First-principles data

formula; symmetry; functional; electron density of states mass [m_e]; effective density of conduction states at 300 K [per cm³]; distance to the next conduction band [eV]; hole mass [m_e]; hole density of states mass [m_e]; effective density of valence states at 300 K [per cm³]
Ba2HOAt; C2/m; r²SCAN+rVV10; 1.8; 5.8e+19; 0.31; 3.0; 5.1; 2.9e+20